Calculated properties

* ullmannite-type PdSbS (P2₁3), (001)-oriented surface, t_film = 6.3 Å: GGA-PBEsol DOS within ~0.2 eV of EF 0.533 states/eV per atom
* wurtzite zinc sulphide (P6₃mc), (101̄0)-oriented surface, t_film = 9.8 Å: DFT-LDA surface energy per unit area 0.60 J/m²
* tetragonal CsO2 (I4/mmm), Rb substituting for Cs, 1 in 8: rSCAN (remark: doubtful: it includes the strain energy of another functional's geometry) substitution energy E_sub 0.06 eV
* TiTaSi₂ (Immm), (010)-oriented surface, t_film = 6.8 Å: GGA-PBE work function φ 3.84 eV
* rock-salt aluminum arsenide (Fm3̄m): PW91 DOS within ~0.4 eV of EF 0.384 states/eV per atom
* HfTiGe2Si2 (F222), (110) surface, 6.5 Å film: GGA-PBE DOS within ~0.2 eV of EF 0.470 states/eV per atom
* InGaAlP₃ (C222₁), (110)-oriented surface, t_film = 10.6 Å: r²SCAN E_vac − E_CBM 4.24 eV
* Pt₆ZnSn (P4/mmm), aluminum dopant on a zinc site (Al(Zn)), 1-in-4 replacement: GGA-PBE DOS within ~0.4 eV of EF 0.610 states/eV per atom